Crystal, System, Method, Remark, Result
molybdenum (111) substrate carrying an adsorbed layer of atomic hydrogen, periodic surface cell of 1.2 square nanometres, rev-vdW-DF2, -, "mean formation energy per adsorbate (0.8 per nm², against H2(g)) -0.56 eV; mean formation energy per adsorbate (2.5 per nm², against H2(g)) -0.59 eV; mean formation energy per adsorbate (5.8 per nm², against H2(g)) -0.60 eV; mean formation energy per adsorbate (8.3 per nm², against H2(g)) -0.57 eV; mean formation energy per adsorbate (11.6 per nm², against H2(g)) -0.54 eV; mean formation energy per adsorbate (14.1 per nm², against H2(g)) -0.51 eV"
clean Si0.75Ge0.25(001)-2×1, "band of the rock of SiH3 bonded to Si (mixed with the motion of the slab's own bonds; 2 modes per cell) at the reacting site after the step SiH4(g) → SiH3* + H* (at the two atoms of one dimer (bare Si and bare Si)), slab model with a cell area of 2.4 nm²", rev-vdW-DF2, not checked against measurements; the product may have lower forms, "infrared intensity (per cell, field normal to the surface) 1.5 km/mol"
perovskite SrTiO3 with 1 Hf for Ti in 4 formula units, "(001) film at -3% biaxial strain, space group P4", r²SCAN+rVV10, not checked against measurements; for one orientation of the dopants, share of O in the valence band edge 0.96; share of Ti in the conduction band edge 0.96
rock salt Zn0.67Mg0.33O with Be on 8.33% of the cation sites, "stress-free, one quasi-random Zn28Mg16Be4O48 cell", r²SCAN+rVV10, -, effective coordination number of Zn 5.8; mean bond length of Zn 2.117 Å; effective coordination number of Mg 5.9; mean bond length of Mg 2.095 Å; effective coordination number of Be 3.0; mean bond length of Be 1.612 Å
amorphous In-Ga oxide (In:Ga = 1:2), "H atom (neighbours Ga at 1.63 Å (which has 3 O), In at 2.06 Å (5 O); nearest O at 2.64 and 2.65 Å) at an O vacancy holding one H (charge 0; as H on metal; the missing O was bonded to 2 In and 1 Ga; nearest metals Ga at 1.8 Å, In at 2.2 Å, In at 2.3 Å, Ga at 3.0 Å and Ga at 3.4 Å)", LAK on r²SCAN geometries, not checked against measurements; a learned potential made the glass; this form is never the stable one in HSE06, isotropic ¹H hyperfine coupling 60.3 MHz; principal ¹H hyperfine value (smallest in size) 56.0 MHz; principal ¹H hyperfine value (middle in size) 57.3 MHz; principal ¹H hyperfine value (largest in size) 67.5 MHz
Sn(NMe2)4 adsorbed on bare Rh(111), "adsorbed as the whole molecule, 1.01 per square nanometre", rev-vdW-DF2, "the same calculation in r2SCAN+rVV10 missed its lab check; partly dissociated, with a bond stretched by over 18%; at best metastable, as a reacted form is lower in r2SCAN+rVV10", adsorption energy (negative if bound) -3.86 eV
rhodium–cesium neutral-atom pair in isolation, "positive sign corresponds to δ+ on Cs, lowest electronic state obtained", scalar-relativistic r²SCAN, -, dipole moment (0.35 Å apart) -4.34 D; dipole moment (0.4 Å apart) -4.72 D; dipole moment (0.45 Å apart) -4.59 D; dipole moment (0.5 Å apart) -3.59 D; dipole moment (0.6 Å apart) 0.58 D; dipole moment (0.7 Å apart) 0.66 D
clean (2 × 1) Si(001) surface, "band of the Ge-H stretch of GeH bonded to three Si (one mode per cell) at the reacting site after the step SiH2Cl2(g) → SiHCl2* + H* (at neighbouring atoms of two dimers in one row (bare Ge and bare Ge)), slab model with a cell area of 2.4 nm²", rev-vdW-DF2, the product may have lower forms, mean length of the stretching bonds 1.555 Å
amorphous InGaZnO4 of low density (4.75 g/cm³), "O atom (bonded to 1 In and 2 Ga; 2.72 Å from the defect) at an O vacancy holding one H (charge -1; as H on metal; the missing O was bonded to 2 Ga and 1 Zn; nearest metals Zn at 1.7 Å, Ga at 1.7 Å, Ga at 2.9 Å, Ga at 3.5 Å and In at 3.8 Å)", LAK on r²SCAN geometries, "such values missed their lab check; a learned potential made the glass; metals trap two of the electrons, and in HSE06 such forms are almost never as stable as charge +1", quadrupole coupling C_Q of ¹⁷O 4.60 MHz
CuCl/Cu(111), -, detailed balance with unit sticking on RPBE//rev-vdW-DF2, the same calculation in rev-vdW-DF2 missed its lab check on binding energies, log10 of the desorption rate constant in s⁻¹ (200 °C) -1.5; log10 of the desorption rate constant in s⁻¹ (300 °C) 1.4; log10 of the desorption rate constant in s⁻¹ (400 °C) 3.5
CH3I(a) → CH3(a) + I(a) on IrAl(110)-Al/Ir, -, RPBE//rev-vdW-DF2, -, activation barrier from the adsorbed reactant 0.97 eV; energy of the transition state relative to the gas-phase reactant 0.71 eV
Ru(EtCp)2 adsorbed on bare α-Al2O3(0001), "coverage 0.73 per nm², intact", r²SCAN+rVV10, not checked against measurements, adsorption energy (negative if bound) -1.76 eV